VBiSe4 (space group P-6m2), +1.5% (0001) biaxial strain / hybrid DFT (HSE06) / net magnetic moment: 0.19 μB per atom
NbTaMn2O7 (space group Cmc2_1) / DFT (r2SCAN) / net magnetic moment: 0.00 μB per atom
CoNi3Al4 (space group Im-3m), +1% biaxial strain in the (001) plane, other dimensions held / DFT-PBEsol / net magnetic moment: 0.11 μB per atom
Sr2RuTaO6 (space group P4/mmm), +1.6% biaxial strain in the (001) plane / SCAN / net magnetic moment: 0.10 μB per atom